DFT results

At the HSE06+D3(BJ) level, a sheet of Sb2SSeI2 (Pm) (1 layer) shows a mean electron effective mass of 0.34 m_e.

At the r²SCAN level, S substituting for O in BaRhSbO<sub>6</sub> (No. 149) (16.7% S doping) shows a lattice constant a of 5.404 Å, a lattice constant c of 5.962 Å, a mean distance from the doped site to its 2 nearest neighbours of 2.368 Å and a change in volume per atom of 7.870 %.

At the PBEsol level, a neutral vacant Al site (site 1 of 2) in UNi<sub>2</sub>Al<sub>3</sub> (No. 65) (36-atom cell, chemical potentials of the pure elements) shows a formation energy of 2.12 eV.

At the optPBE-vdW level, Pd9GaSn2 (P4/mmm) (remark: doubtful: it includes the strain energy of another functional's geometry) shows a formation energy of -0.44 eV/atom.

According to rMS-RPBEl, a neutral vacant As site in CaPtAs (No. 187) (periodic cell with 24 atoms) (remark: doubtful) has a density of states within about 0.4 eV of the Fermi level of 0.457 states/eV per atom.

At the HISS level, TlAu3O6 (C2/m) shows a mean electron effective mass of 1.18 m_e.

At the r²SCAN level, Au substituting for Te in α-tellurium dioxide (substitution level 1/8) shows a lattice constant a of 4.841 Å, a lattice constant c of 7.590 Å, a mean distance from the doped site to its 4 nearest neighbours of 2.015 Å and a change in volume per atom of -1.602 %.

According to HSE06, Pb substituting for Ba (12-fold site) in BaHf<sub>2</sub>O<sub>5</sub> (No. 12) (substitution level 1/6) has a substitution energy of 4.48 eV.

At the r2SCAN+SOC level, the (11-20) surface of Nb4B2SnGe (P-6m2) (8.2 Å film) shows a density of states within about 0.2 eV of the Fermi level of 0.436 states/eV per atom.

According to SOGGA11, Au substituting for Ag (14-fold site) in Sc<sub>4</sub>ZrAg<sub>3</sub> (No. 123) (substitution level 1/12) has a density of states within about 0.4 eV of the Fermi level of 1.044 states/eV per atom.

At the r2SCAN+SOC level, ordered WGe<sub>0.5</sub>Si<sub>1.5</sub> (No. 11) shows a density of states within about 0.4 eV of the Fermi level of 0.124 states/eV per atom.

At the PBEsol level, Mg<sub>2</sub>RhAu (No. 123) shows a volume of 15.8 Å³/atom.

At the MACE-MPA-0 (machine-learned potential) level, Ba<sub>2</sub>AgSbO<sub>6</sub> (No. 87) shows an elastic constant C11 of 163.2 GPa, an elastic constant C12 of 56.45 GPa, an elastic constant C13 of 54.36 GPa, an elastic constant C33 of 104.2 GPa and an elastic constant C44 of -100.5 GPa.

According to r2SCAN0, As substituting for Bi in Cs<sub>2</sub>LiBiCl<sub>6</sub> (No. 225) (substitution level 1/4) has a calculated widest gap near the Fermi level of 5.346 eV and a calculated gap between filled and empty levels of 5.346 eV.

According to PBEsol+DMFT, the (11-20) face of Ni<sub>5</sub>Cu (No. 187) (film thickness 3.7 Å) has a largest lasting moment of a d shell in the paramagnet of 0.684 μB, a largest instantaneous moment of a d shell of 1.038 μB and a mass enhancement of the quasiparticles of 3.576.

At the PBEsol level, MnFeAl<sub>2</sub> (No. 63) shows a lowest optical phonon at the zone centre (negative if imaginary) of 62.61 cm⁻¹.

According to PBE0-1/3, a neutral Te vacancy (site 3 of 4) in Zn2STe (P3m1) (48-atom cell) has a calculated widest gap near the Fermi level of 2.362 eV and a calculated gap between filled and empty levels of 2.362 eV. Measurements on undoped ZnS0.5Te0.5 (alloy) find a band gap of 2.36 eV.

At the PBEsol+DMFT level, NaLiMnIBr<sub>3</sub> (No. 1) shows a largest lasting moment of a d shell in the paramagnet of 4.857 μB and a largest instantaneous moment of a d shell of 4.871 μB.

According to PBEsol, the (11-20) surface of CsCaInBr6 (P312) (14.4 Å film) has an electron affinity of 4.30 eV.

According to r2SCAN+D3(BJ)-ATM, the (11-20) face of ordered Cd<sub>0.25</sub>Zn<sub>0.75</sub>Se<sub>0.5</sub>Te<sub>0.5</sub> (No. 156) (film thickness 10.5 Å) has an ionization energy of 5.52 eV.

At the HSE06 level, Pb substituting for Ge in chalcopyrite zinc germanium arsenide (No. 122) (substitution level 1/10) shows a substitution energy of 0.70 eV.

At the r²SCAN level, a neutral P vacancy (site 2 of 3) in Nb4AsP3 (Pc) (32-atom cell, from the pure elements) shows a formation energy of 4.56 eV.

According to PBEsol, a neutral In-on-Ni antisite in Ni<sub>4</sub>CuIn (No. 216) (periodic cell with 24 atoms) (remark: not the ground state; doubtful) has a density of states within about 0.4 eV of the Fermi level of 0.953 states/eV per atom.

At the TM level, N substituting for S (site 2 of 4) in MnSb<sub>2</sub>S<sub>4</sub> (No. 2) (substitution level 1/16) (remark: not the ground state) shows a net spin moment of the cell of 19 μB and a largest spin moment on one atom of 4.290 μB.